uncovered Cu2O (111) crystal face, etch step *Cu + *OH + HCl(g) → *Cu-Cl + H2O(g) (HCl turning OH into H2O; once the site has reacted with 1 HCl), 1.24 nm² supercell by HSE06-D3(BJ)//r2SCAN+rVV10 (remark: not checked against measurements; other bonds change too; the surface is metastable, as it has a lower form) → E_ads = E(surface + reactant) − E(surface) − E(reactant) -0.54 eV, overall reaction energy (isolated reactants to isolated products) -0.86 eV, rxn energy (sep. reactants → sep. products, best site found) -0.85 eV, reaction energy from separated reactants to adsorbed products -1.31 eV, E_des of the gaseous product 0.45 eV
TiAl (P4/mmm), CuAu-type (L1_0), uniaxial-stress compression along [100] by DFT (PBEsol) → compressive Cauchy stress at a compressive strain of 0.8% 0.82 GPa, compressive Cauchy stress at a compressive strain of 2% 1.85 GPa, compressive Cauchy stress at a compressive strain of 4% 3.56 GPa, compressive Cauchy stress at a compressive strain of 6% 5.36 GPa, compressive Cauchy stress at a compressive strain of 8% 7.21 GPa, compressive Cauchy stress at a compressive strain of 10% 8.65 GPa
2H-phase MoSe2 (P63/mmc) with 1% F-for-Se substitution (dopant concentration 3.2×10²⁰ cm⁻³), bulk, supercell with neutral dopants, fixed undoped r2SCAN+rVV10 lattice, Wyckoff site symmetry m, spin-orbit coupling omitted by TASK on r2SCAN+rVV10 geometries (remark: not checked against measurements; another form is close in energy, and other methods may prefer it) → lowest majority-spin CBM sublevel shift (doped minus undoped) -0.005 eV, fraction of the majority-spin conduction-band-edge spectral weight in the lowest of its split levels 87 %, majority-spin energy shift due to doping of the second-lowest-lying level of the split conduction band bottom 0.092 eV, majority-spin spectral weight of the second-lowest split conduction-band-edge level 8 %
GaN (space group P63mc) doped with 2.7×10²¹ cm⁻³ Zr (6.25% of the Ga sublattice), neutral dopants arranged periodically, fixed undoped r2SCAN cell, without spin-orbit interaction by r2SCAN meta-GGA (remark: not checked against measurements; dopant states pin the Fermi level, so the carrier count is an estimate) → total spin moment per impurity 0.28 μ_B, Zr magnetic moment 0.15 μ_B, magnetic moment on the atoms neighboring Zr -0.01 μ_B
bare Cu(110) surface, ordered monolayer of the thiol C6H6S (R-SH → RS* + ½ H2, R = phenyl), packing density 3.72 molecules/nm², 1 per supercell by rev-vdW-DF2 (remark: not checked against measurements; without the metal adatoms that real thiolates bind; a thicker slab binds a little more weakly) → reaction energy per molecule relative to the uncoated surface and gas-phase molecules (negative = favorable) -1.83 eV, area-normalised energy of reaction between the uncoated substrate and the vapour (negative when exothermic) -6.8 eV/nm²
dried amorphous SiO2, with strained, exposed Si and 1.4 free OH per nm², N atom (bonded to 2 C and Zr, and to Si of the surface; one of 2 alike) of intact adsorbed Zr(NMe2)4, coverage 0.69 per nm² by HSE06 ΔSCF on r2SCAN+rVV10 geometries (remark: its lab check passed, but had no case like this; one small patch, and a learned potential made the glass; the surface is metastable, as it has a lower form) → N 1s binding energy (referenced to the vacuum level of the adsorbate-free surface, calibrated to one measured line) 405.11 eV
amorphous SiO2/amorphous InGaZnO4 heterostructure, O atom (bonded to 1 H at 0.97 Å and 2 In at 2.09 to 2.17 Å; bonded to the added H; 0.9 Å into the amorphous InGaZnO4 from the interface) at a Ga vacancy with added 3 H (charge 0; 3.0 Å into the amorphous InGaZnO4 from the interface) in a stack by HSE06 ΔSCF (remark: atoms' shifts narrowly missed their lab check; one small model of the interface; includes a wider rearrangement of the stack; an unsure alignment; atoms move off their sites) → O 1s BE shift (reference: mean peak position inside the amorphous InGaZnO4, defect absent) 1.15 eV
bare Ta(110) surface, ordered monolayer of the phosphonic acid C10H6F17O3P (R-PO(OH)2 → RPO3* + H2, R = 1H,1H,2H,2H-perfluorodecyl), packing density 3.72 molecules/nm², 2 per supercell by rev-vdW-DF2 (remark: this kind of calculation missed its lab check) → SAM thickness (uncoated surface's top atom to molecules' top atom, H atoms excluded) 16.0 Å
gaseous ZrCl3(NiPr2), name: trichloro(diisopropylamido)zirconium by ωB97M-V//ωB97X-D3(BJ) (remark: not checked against measurements) → vertical ionization potential 8.84 eV, adiabatic ionization potential 8.26 eV, vertical EA 0.45 eV, EA (adiabatic) 1.08 eV, VDE (anion) 1.62 eV
non-crystalline InGaZnO4, O atom (bonded to 2 In and 2 Zn; 2.68 Å from the defect) at an O vacancy with one H 4.2 Å away (charge -1; as H on metal; the missing O was bonded to 2 In, 1 Ga and 1 Zn; the metals nearest to the vacant site are In at 1.6 Å, In at 2.0 Å, Zn at 2.2 Å, Ga at 3.3 Å and Ga at 3.4 Å) by r2SCAN meta-GGA (remark: not checked against measurements; a learned potential made the glass; metals trap two of the electrons, and in HSE06 such forms are almost never as stable as charge +1; without the cell's charged background, about 0.2 eV higher per unit of positive charge; with the core hole its sign may differ) → initial-state O 1s binding energy relative to the average for oxygen in the defect-free film -0.22 eV, defect-induced initial-state shift in the O 1s binding energy of the same atom 0.03 eV
nitrided SiO2 on the (0001) and (000-1) faces of 4H-SiC, O atom (bonded to 1 H at 1.02 Å and 1 Si at 1.58 Å with an angle of 109°; bonded to the added H; 1.3 Å into the amorphous SiO2 from the interface at the C face (000-1) of 4H-SiC) at interstitial H (charge -1; 0.5 Å into the amorphous SiO2 from the interface at the C face (000-1) of 4H-SiC) in a stack by r2SCAN ΔSCF on HSE06 geometries (remark: atoms' shifts narrowly missed their lab check; one small model of the interface; its carriers may lie in a trap of the stack's own; the H stays a proton, with its electrons on the stack's own atoms) → O 1s BE shift (reference: mean peak position inside the amorphous SiO2, defect absent) -2.38 eV
AlF2 on Rh(100) by RPBE//rev-vdW-DF2 (remark: the same calculation in rev-vdW-DF2 missed its lab check) → ΔE_f (vs. Al(s), HF(g), H2(g)) -3.56 eV